Crystal; Space group; Theory; Result
VS₂; R3̄m, No. 166; r2SCAN+rVV10; "energy of exfoliation 22.6 meV/Å²; E_exf per atom 69 meV per atom; interlayer binding energy for an energetically more favourable stacking 23.8 meV/Å²; monolayer ionization energy 5.74 eV"
Nb₃TeBr₃Cl₄; P3m1, No. 156; r2SCAN+rVV10; "energy of exfoliation 12.7 meV/Å²; E_exf per atom 50 meV per atom; interlayer binding energy for an energetically more favourable stacking 13.1 meV/Å²; vacuum level shift ΔE_vac across the layer 0.10 eV"